According to r2SCAN+rVV10, Sb on Mg's site in MgZnSe2 [P-4m2] (an ordered alloy) has a Sb local moment for q = 0 (PAW sphere) of 0.30 μ_B.